DFT results

DFT-HSE06 gives PaTeClO6 in Imma a calculated energy band gap of 3.46 eV.
DFT-r2SCAN predicts that KBaY(BO₃)₂ in R3m has a 2p-projected electron count per B site in the occupied bands of 1.0, an occupied B 2p band center relative to the valence band maximum of -4.38 eV, a 2p-projected electron count per O site in the occupied bands of 5.0 and an occupied O 2p band center relative to the valence band maximum of -2.72 eV.